ordered Cd0.75Zn0.25S (space group No. 115) / PBEsol0 / calculated minimum direct energy gap: 2.737 eV